Calculated properties

crystal	space group	functional	result
triclinic C17H12Cl2FeO	P-1, #2	r²SCAN+rVV10	electron effective mass for density of states calculations 9.3 m_e; effective density of states for electrons at T = 300 K 7.2e+20 per cm³; energy offset of the second conduction band from the first 0.18 eV; hole DOS effective mass 25 m_e; hole effective density of states (Nv) at 300 K 3.2e+21 per cm³; VB1–VB2 splitting 0.00 eV
Ca2MnP2	Ibam	r2SCAN	electron effective mass for density of states calculations 0.76 m_e; effective density of states for electrons at T = 300 K 1.7e+19 per cm³; energy separation to the next conduction band of the same spin 0.03 eV; hole effective mass 1.6 m_e; hole DOS effective mass 2.7 m_e; hole effective density of states (Nv) at 300 K 1.1e+20 per cm³
orthorhombic (NO2)IrF6	Cmmm, #65	r²SCAN+rVV10	electron effective mass for density of states calculations 34 m_e; effective density of states for electrons at T = 300 K 5e+21 per cm³; energy separation to the next conduction band of the same spin 0.00 eV; hole DOS effective mass 28 m_e; hole effective density of states (Nv) at 300 K 3.6e+21 per cm³; energy separation to the next valence band of the same spin 0.45 eV
HP-CsB5O8	-	r2SCAN	electron effective mass for density of states calculations 0.55 m_e; effective density of states for electrons at T = 300 K 1e+19 per cm³; energy offset of the second conduction band from the first 0.35 eV; hole effective mass 6.1 m_e; hole DOS effective mass 8.8 m_e; hole effective density of states (Nv) at 300 K 6.6e+20 per cm³
trigonal CsLi2AcBi2	P-3m1, #164	r²SCAN+rVV10	electron effective mass for density of states calculations 1.6 m_e; effective density of states for electrons at T = 300 K 4.9e+19 per cm³; energy offset of the second conduction band from the first 0.65 eV; hole effective mass 0.41 m_e; hole DOS effective mass 0.86 m_e; hole effective density of states (Nv) at 300 K 2e+19 per cm³
monoclinic Na2In2SiS6	Cc, #9	r2SCAN	electron effective mass for density of states calculations 0.41 m_e; effective density of states for electrons at T = 300 K 6.6e+18 per cm³; energy offset of the second conduction band from the first 0.49 eV; hole effective mass 3.5 m_e; hole DOS effective mass 5.1 m_e; hole effective density of states (Nv) at 300 K 2.9e+20 per cm³
monoclinic Na3Pm2TmSe6	C2/m, #12	r²SCAN+rVV10	electron effective mass for density of states calculations 1.3 m_e; effective density of states for electrons at T = 300 K 3.7e+19 per cm³; energy offset of the second conduction band from the first 0.35 eV; hole effective mass 0.91 m_e; hole DOS effective mass 1.7 m_e; hole effective density of states (Nv) at 300 K 5.5e+19 per cm³
monoclinic C10H8N2O4	C2/c, #15	r²SCAN+rVV10	electron effective mass for density of states calculations 14 m_e; effective density of states for electrons at T = 300 K 1.3e+21 per cm³; energy offset of the second conduction band from the first 0.00 eV; hole effective mass 7.6 m_e; hole DOS effective mass 13 m_e; hole effective density of states (Nv) at 300 K 1.2e+21 per cm³
orthorhombic Fr5HCl4	Immm, #71	r²SCAN+rVV10	electron effective mass for density of states calculations 0.83 m_e; effective density of states for electrons at T = 300 K 1.9e+19 per cm³; energy offset of the second conduction band from the first 0.38 eV; hole effective mass 2.6 m_e; hole DOS effective mass 4.1 m_e; hole effective density of states (Nv) at 300 K 2.1e+20 per cm³
C9H12LiNO3	P-1	r²SCAN+rVV10	electron effective mass for density of states calculations 5.3 m_e; effective density of states for electrons at T = 300 K 3.1e+20 per cm³; energy offset of the second conduction band from the first 0.07 eV; hole effective mass 7.8 m_e; hole DOS effective mass 10 m_e; hole effective density of states (Nv) at 300 K 8.1e+20 per cm³
Tm2NpN4	Pbam	r2SCAN	electron effective mass for density of states calculations 2.9 m_e; effective density of states for electrons at T = 300 K 1.2e+20 per cm³; energy separation to the next conduction band of the same spin 0.00 eV; hole effective mass 6.1 m_e; hole DOS effective mass 7.5 m_e; hole effective density of states (Nv) at 300 K 5.2e+20 per cm³
hexagonal BaP	P-62m, #189	r²SCAN+rVV10	electron effective mass for density of states calculations 0.50 m_e; effective density of states for electrons at T = 300 K 9e+18 per cm³; energy offset of the second conduction band from the first 0.44 eV; hole effective mass 1.9 m_e; hole DOS effective mass 3.7 m_e; hole effective density of states (Nv) at 300 K 1.8e+20 per cm³
monoclinic CsUOSe2	P2_1/m, #11	r²SCAN+rVV10	electron effective mass for density of states calculations 13 m_e; effective density of states for electrons at T = 300 K 1.2e+21 per cm³; energy separation to the next conduction band of the same spin 0.04 eV; hole DOS effective mass 27 m_e; hole effective density of states (Nv) at 300 K 3.5e+21 per cm³; energy separation to the next valence band of the same spin 0.03 eV
tetragonal Sr4Al6CrO16	I-4m2, #119	r2SCAN	electron effective mass for density of states calculations 6.5 m_e; effective density of states for electrons at T = 300 K 4.1e+20 per cm³; energy offset of the second conduction band from the first 0.12 eV; hole effective mass 2.0 m_e; hole DOS effective mass 1.8 m_e; hole effective density of states (Nv) at 300 K 6.3e+19 per cm³
C17H15N3OS	P-1	r²SCAN+rVV10	electron effective mass for density of states calculations 6.7 m_e; effective density of states for electrons at T = 300 K 4.4e+20 per cm³; energy offset of the second conduction band from the first 0.13 eV; hole effective mass 14 m_e; hole DOS effective mass 9.6 m_e; hole effective density of states (Nv) at 300 K 7.5e+20 per cm³
Rb2NaRhBr6	P-3m1	r²SCAN+rVV10	electron effective mass for density of states calculations 3.4 m_e; effective density of states for electrons at T = 300 K 1.6e+20 per cm³; energy offset of the second conduction band from the first 0.44 eV; hole effective mass 4.9 m_e; hole DOS effective mass 8.0 m_e; hole effective density of states (Nv) at 300 K 5.7e+20 per cm³